Computed values

a free-standing (111) film of 5 cation layers cut from polar orthorhombic (Pca21) HfO2, polar axis c, with 3 H2O taken up on each face and 1 × (H⁺ taken off on the positive face and H⁺ added on the negative face) per 45 Å² cell by r2SCAN+rVV10 (remark: not checked against measurements) → mean cation–O bond length for 3-coordinate O on the positively polarized surface 2.13 Å, average Bader charge of 3-fold coordinated O on the positive polar surface -1.32 e, mean cation–O bond length for 4-coordinate O on the positively polarized surface 2.16 Å, average Bader charge of 4-fold coordinated O on the positive polar surface -1.34 e, mean M–(μ_1-OH) distance on the P+ side 2.06 Å, mean Bader charge of OH ligands bound to 1 cation on the face at the positive end of the polarization -0.67 e